Computed values

Crystal & Symmetry & System & Functional & Remark & Static dielectric constant κ \\
\hline
potassium indium sulfide (KInS$_{2}$) & P3m1, trigonal & - & DFT-PBEsol & - & 11.3 \\
silver indium ruthenium hydride (AgInRuH$_{6}$) & P312, trigonal & - & DFT-r2SCAN & - & 19.6 \\
TlHfS$_{2}$Cl & P2$_{1}$/m, monoclinic & uniaxial strain ε = -3% along [010] & DFT-PBEsol & doubtful & 24.8 \\
ordered Sc$_{0.4}$Ga$_{0.4}$Al$_{0.2}$N & R3m, rhombohedral & - & DFT-PBEsol & - & 41.7 \\